DFT results

compound & symmetry & functional & remark & energy of mixing from SrO and PbO in the Fm-3m structure [meV/atom] \\
\hline
SrPbO2 & P4/mmm & r²SCAN & - & -43.63 \\
cubic SrPb₃O₄ & Pm3̄m & r²SCAN & doubtful: the cell and its end members may not have kept one structure & -30.52 \\